Simulation summary

PET-OMAD-S (machine-learned potential) run on TiAl3C3 (P63/mmc) finished: lowest optical-branch frequency at the BZ center (negative for an imaginary mode) = 110.8 cm-1
PET-OMat-S (machine-learned potential) run on Ta2Nb3N5 (P-6m2) finished: lowest optical-branch frequency at the BZ center (negative for an imaginary mode) = 84.50 cm-1
GFN1-xTB (tight binding) run on SiGe (Ama2), uniaxial strain ∥ [100]: +0.8% finished: lowest optical-branch frequency at the BZ center (negative for an imaginary mode) = 59.24 cm-1
PBEsol run on γ-CuBr (F-43m), +1.6% uniaxial strain along [110] finished: lowest optical-branch frequency at the BZ center (negative for an imaginary mode) = 140.2 cm-1
PBE run on AgAu2N (P4/mmm), +1% (001) biaxial strain finished: lowest optical-branch frequency at the BZ center (negative for an imaginary mode) = -25.58 cm-1
PBEsol run on InGaAlP3 (P3m1), +1% (0001) biaxial strain finished: lowest optical-branch frequency at the BZ center (negative for an imaginary mode) = 57.65 cm-1
PET-OMAD-S (machine-learned potential) run on sodium metathioborate (R3m) finished: lowest optical-branch frequency at the BZ center (negative for an imaginary mode) = 74.98 cm-1
MACE-MPA-0 (machine-learned potential) run on La2ScAl3O9 (Cmmm) finished: lowest optical-branch frequency at the BZ center (negative for an imaginary mode) = -264.1 cm-1
r²SCAN run on ScAl2N3 (P63mc) finished: lowest optical-branch frequency at the BZ center (negative for an imaginary mode) = 75.04 cm-1, ε_∞ (isotropic average) = 5.060, directionally averaged long-wavelength refractive index = 2.249, birefringence (n_e − n_o) = -0.014
r²SCAN run on perovskite KNiF3 (Pm-3m) (remark: doubtful) finished: lowest optical-branch frequency at the BZ center (negative for an imaginary mode) = 157.5 cm-1
r²SCAN run on Sc3AlN4 (C2/m) finished: lowest optical-branch frequency at the BZ center (negative for an imaginary mode) = 192.4 cm-1
SevenNet-0 (machine-learned potential) run on CaMgFeH6 (F-43m), -1.5% (110) biaxial strain finished: lowest optical-branch frequency at the BZ center (negative for an imaginary mode) = -311.4 cm-1
PBEsol run on ytterbium dihydride (Pnma), uniaxial [100] strain of +2%, laterally clamped finished: lowest optical-branch frequency at the BZ center (negative for an imaginary mode) = 70.94 cm-1, ε_∞ (isotropic average) = 4.754
PET-MAD-S 1.6 (machine-learned potential) run on Sb3B5As8 (Pm) finished: lowest optical-branch frequency at the BZ center (negative for an imaginary mode) = 45.61 cm-1
MACE-MPA-0 (machine-learned potential) run on MgCu4O5 (I-4) finished: lowest optical-branch frequency at the BZ center (negative for an imaginary mode) = 81.42 cm-1
r²SCAN run on Rb2PdF6 (Fm-3m) finished: lowest optical-branch frequency at the BZ center (negative for an imaginary mode) = 81.35 cm-1